surface reaction RhH(PF$_3$)* → Rh(PF$_3$)* + H* on the Si-terminated MnP-type RhSi(011) surface (axes b < a < c); r²SCAN+rVV10//rev-vdW-DF2 (remark: the same calculation in rev-vdW-DF2 missed its lab check); activation barrier from the adsorbed reactant: 0.80 eV